DFT results

monoclinic MgY5S6 (C2/m) was studied in r2SCAN, where its bulk modulus B equals 95 GPa.

orthorhombic CrFeCs2S4 (Fddd) was studied in r²SCAN+rVV10, where its bulk modulus B equals 21 GPa.

Ti3Fe2Co (P-3m1) was studied in r2SCAN, where its bulk modulus B equals 143 GPa.

orthorhombic RhNb5Ta6 (Immm) was studied in r2SCAN, where its bulk modulus B equals 199 GPa.

ZrAg2 (Cmcm) was studied in r2SCAN, where its bulk modulus B equals 118 GPa.

CuInSeS (R3m) was studied in r2SCAN, where its bulk modulus B equals 64 GPa.

Y2Rh2Al3 (C2/m) was studied in r2SCAN, where its bulk modulus B equals 106 GPa.

SrRhPtSi2 (I-4m2) was studied in r2SCAN, where its bulk modulus B equals 99 GPa.

ScHfGe2 (Amm2) was studied in r2SCAN, where its bulk modulus B equals 116 GPa.

V7Mo3Cr2 (I4/mmm) was studied in r2SCAN, where its bulk modulus B equals 161 GPa.

orthorhombic C4H4CuN3O3 (Pnma) was studied in r²SCAN+rVV10, where its bulk modulus B equals 25 GPa.

hexagonal GaInCa (P63mc) was studied in r2SCAN, where its bulk modulus B equals 50 GPa.